Simulation summary

HSE06 ΔSCF on r2SCAN+rVV10 geometries predicts that a surface Al atom (bonded to F and 3 O, and to F of the adsorbate; 1.3 Å below the adsorbate-free surface's top heavy atom) beside reacted XeF2 (split into Xe (with no bond to the surface) and 2 × F (on Al)) on a-Al2O3 (7.2 F/nm²) (surface coverage 0.90 nm⁻²) (remark: its lab check passed, but had no case like this; one small patch, and a learned potential made the glass; the surface is metastable, as it has a lower form; other products may be lower) has an Al 2p3/2 BE shift from the substrate signal of 0.41 eV.